Crystal, System, Method, Electron affinity [eV]
KScSe2, "(11-20) film, about 14 Å thick (on the ordered crystal's own axes), with Cs for the outermost K", HSE12, 1.53